First-principles data

compound & symmetry & case & method & remark & ΔE$_{sub}$ [eV] \\
\hline
Ti-Cu compound Ti$_{3}$Cu$_{4}$ & I4/mmm, tetragonal & Mg at the Ti position (10-fold site), 1 of 15 replaced & BEEF-vdW & doubtful: it includes the strain energy of another functional's geometry & 0.12 \\
chromium nitride (Cr$_{3}$N$_{2}$) & C2/m, monoclinic & O at the N position (site 2 of 3), 1 of 18 replaced & MS0 & doubtful: it includes the strain energy of another functional's geometry & -1.24 \\
Ca4AuAg2 & R-3m & Cd substituting for Ag, 1 in 8 & DFT-r2SCAN & - & 0.01 \\
zinc aluminum tin nitride (Zn$_{3}$Al$_{2}$Sn$_{3}$N$_{8}$) & Pm, monoclinic & Pb at the Sn position (site 1 of 3), 1 of 6 replaced & DFT-PBEsol & - & 1.84 \\
wurtzite-stannite copper zinc silicon selenide & - & Ge at the Zn position, 1 of 4 replaced & DFT-r2SCAN & - & 1.98 \\
4H(b)-tantalum(IV) selenide & - & In at the Ta position (site 1 of 2), 1 of 16 replaced & PET-OMAD-S (machine-learned potential) & doubtful: it includes the strain energy of another functional's geometry & 2.67 \\
scheelite-type ScVO4 & I41/a & Zn substituting for Sc, 1 in 10 & DFT-r2SCAN & - & 8.39 \\
barium silver bismuth arsenide (BaAg$_{2}$BiAs) & P4/nmm, tetragonal & Rb at the Ba position, 1 of 8 replaced & DFT (LDA) & doubtful: it includes the strain energy of another functional's geometry & 1.69 \\
SiO2 & P6322 & Zn substituting for Si, 1 in 12 & DFT-PBEsol & - & 9.35 \\
Ta-W-Mo compound Ta$_{3}$W$_{3}$Mo & R3m, rhombohedral & Re at the Mo position, 1 of 4 replaced & TM & doubtful: it includes the strain energy of another functional's geometry & -0.41 \\
fischesserite (AuAg$_{3}$Se$_{2}$) & - & Sb at the Se position, 1 of 8 replaced & DFT-PBEsol & - & 0.66 \\
strontium bismuth oxide (Sr$_{2}$Bi$_{2}$O$_{5}$) & P2$_{1}$/c, monoclinic & Sb at the Bi position, 1 of 8 replaced & r²SCAN+SOC & doubtful: it includes the strain energy of another functional's geometry & -0.94 \\
rhodium palladium telluride (RhPd$_{3}$Te$_{6}$) & R3, rhombohedral & In at the Pd position (site 2 of 3), 1 of 12 replaced & MACE-MPA-0 (machine-learned potential) & - & 0.68 \\
L12 Rh$_{3}$V & - & Ti at the vanadium position, 1 of 8 replaced & r²SCAN+SOC & - & -1.16 \\
infinite-layer CuSrO$_{2}$ & - & Ba at the Sr position, 1 of 8 replaced & DFT-PBEsol & - & 0.63 \\
palladium platinum nickel germanide (Pd$_{3}$Pt$_{2}$NiGe$_{3}$) & Pm, monoclinic & Ir at the Pt position (4-fold site), 1 of 8 replaced & DFT-PBEsol & - & 0.65 \\